r²SCAN+rVV10 predicts that CsLi2Cl3 in Cmcm, no. 63 has a formation energy per atom of -2.18 eV per atom.
hybrid DFT (HSE06) predicts that K2PdPt2Se4 in Fmmm, no. 69 has a computed band gap of 1.23 eV.
r²SCAN+rVV10 gives CuTeSCl in P21/c, no. 14 a conduction-band effective mass of 1.12 m0.
DFT (r2SCAN) gives Zr3TaCN3 in P4/mmm, no. 123 a formation energy per atom of -1.59 eV per atom.
DFT (r2SCAN) gives Cs2LuCuBr6 in Fm-3m an optical permittivity ε_opt of 3.66, a wavenumber of the softest optical phonon of 27 cm⁻¹, a wavenumber of the highest vibrational mode at the Brillouin zone center with TO–LO splitting of 184 cm⁻¹ and a Cu Einstein frequency (other atoms held fixed) of 49 cm⁻¹.
DFT (r2SCAN) gives SrBeF4 in I41/a, no. 88 a bulk modulus K of 82 GPa.
DFT (r2SCAN) gives Ba2PdSiC6 in P-6m2, no. 187 a net magnetization of 0.00 μ_B/atom.
DFT (r2SCAN) predicts that Cs2LiNbS4 in C2, no. 5 has a maximum longitudinal piezoelectric stress coefficient of 0.20 C/m2, a hydrostatic piezoelectric strain constant of 2.0 pC/N and a minimum principal piezoelectric strain coefficient for a field along the polar axis of -4.1 pC/N.